First-principles data

formula  system  method  remark  interatomic distance from O averaged over its first nearest neighbors (1NN) [Å]  O off-centering distance [Å]  average distance from the original host atom to its nearest neighbors before substitution [Å]
O-doped GaAs (F-43m, 8.1×10²⁰ cm⁻³, 3.7% of As sites substituted)  ordered doping, neutral -43m-symmetry centers, lattice parameters constrained to those of the undoped r2SCAN crystal  DFT-r2SCAN  not checked against measurements  2.184  0.00  2.454